Calculated properties

Hg3BeS4 (I-42m) | py-sc-fermi, on r2SCAN's energies with HSE06's band edges | Fermi level relative to the VBM at 300 K: 0.34 eV | log₁₀ of the hole density p (cm⁻³) at 300 K: 13.9 | log10 of the dissolved acceptor concentration in cm⁻³: 19.9